Computed values

r²SCAN predicts that CaRh4Ge2 (space group P42/mnm, no. 136) has a calculated band gap of 0.0 eV.
r²SCAN predicts that La4Ga3Ge (space group Pmm2, no. 25) has a shear modulus of 31 GPa and a Young's modulus of 79 GPa.